{"compound": "In₆P₅Sb", "space_group": "Cm", "system": "+0.5% uniaxial strain parallel to [100]", "method": "GFN1-xTB (tight binding)", "E(ε) − E(0) [meV/atom]": 0.098, "uniaxial stress (+ tensile, − compressive) [GPa]": 0.226}
{"compound": "GeC₅Si₂", "space_group": "Cm", "system": "uniaxial strain ∥ [100]: +2%, transverse dimensions constant", "method": "r2SCAN", "E(ε) − E(0) [meV/atom]": 7.031, "uniaxial stress (+ tensile, − compressive) [GPa]": 11.81}
{"compound": "In2PAs", "space_group": "Cm", "system": "-0.8% biaxial strain in the (001) plane", "method": "CHGNet 0.3.0 (machine-learned potential)", "E(ε) − E(0) [meV/atom]": 0.353, "avg. in-plane stress (+ = tension) [GPa]": -0.226}
{"compound": "CuPt-type Ga₂AsSb", "system": "under biaxial strain of -2.25% in the (0001) plane", "method": "PBEsol", "E(ε) − E(0) [meV/atom]": 11.54, "avg. in-plane stress (+ = tension) [GPa]": -3.215}
{"compound": "zirconium germanate", "space_group": "I4₁/a", "system": "under biaxial strain of -1.2% in the (110) plane", "method": "PET-MAD-S 1.6 (machine-learned potential)", "E(ε) − E(0) [meV/atom]": 3.351, "avg. in-plane stress (+ = tension) [GPa]": -4.326}
{"compound": "Be₂KBO₃F₂", "space_group": "R32", "system": "+1.6% uniaxial strain parallel to [112̄0]", "method": "PBEsol", "E(ε) − E(0) [meV/atom]": 1.738, "uniaxial stress (+ tensile, − compressive) [GPa]": 3.108}
{"compound": "Ge5Si3", "space_group": "P3m1", "system": "+2.4% biaxial strain in the (0001) plane", "method": "PBEsol", "E(ε) − E(0) [meV/atom]": 14.07, "avg. in-plane stress (+ = tension) [GPa]": 4.068}
{"compound": "CdZnS2", "space_group": "R3m", "system": "-0.5% biaxial strain in the (10-10) plane", "method": "PBEsol", "E(ε) − E(0) [meV/atom]": 0.475, "avg. in-plane stress (+ = tension) [GPa]": -0.536}
{"compound": "Al₂AsSb", "space_group": "R3m", "system": "biaxially strained by +2% in the (112̄0) plane, cell otherwise fixed", "method": "PBE", "E(ε) − E(0) [meV/atom]": 8.557, "avg. in-plane stress (+ = tension) [GPa]": 2.551}
{"compound": "Sb2Te3", "space_group": "R-3m", "system": "-1.5% biaxial strain in the (0001) plane", "method": "CHGNet 0.3.0+D3(BJ) (machine-learned potential)", "E(ε) − E(0) [meV/atom]": 0.947, "avg. in-plane stress (+ = tension) [GPa]": -0.356}
{"compound": "Si₂GeSn", "space_group": "Pmm2", "system": "under biaxial strain of +1% in the (001) plane", "method": "LDA", "E(ε) − E(0) [meV/atom]": 1.726, "avg. in-plane stress (+ = tension) [GPa]": 1.227}
{"compound": "LiTaO3", "space_group": "C2/c", "system": "-3% biaxial strain in the (100) plane", "method": "PBE", "E(ε) − E(0) [meV/atom]": 9.366, "avg. in-plane stress (+ = tension) [GPa]": -3.940}
{"compound": "AlGaIn₂P₄", "space_group": "R3m", "system": "+1.2% uniaxial strain parallel to [112̄0]", "method": "GFN1-xTB (tight binding)", "E(ε) − E(0) [meV/atom]": 0.815, "uniaxial stress (+ tensile, − compressive) [GPa]": 0.971}
{"compound": "Mg2Zn3O5", "space_group": "C2/m", "system": "+1.5% shear strain between [010] and [100]", "method": "rigid-ion Morse (force field)", "E(ε) − E(0) [meV/atom]": 0.751, "τ [GPa]": 1.736}
{"compound": "Ga₄Al₂P₃As₃", "space_group": "P1", "system": "uniaxial strain ∥ [010]: -3%, transverse dimensions constant", "method": "GFN1-xTB (tight binding)", "E(ε) − E(0) [meV/atom]": 7.103, "uniaxial stress (+ tensile, − compressive) [GPa]": -3.592}
{"compound": "ScGe₂InTe₅", "space_group": "P3m1", "system": "under biaxial strain of -0.5% in the (0001) plane", "method": "PBE", "remark": "doubtful: it includes the strain energy of another functional's geometry", "E(ε) − E(0) [meV/atom]": -0.484}